Simulation summary

Cu2Al3 (space group P-3m1)
functional: r2SCAN meta-GGA
heat of formation: -0.19 eV per atom

VSb2 (space group I4/mcm), (110) surface
functional: DFT (PBE)
electron work function: 4.57 eV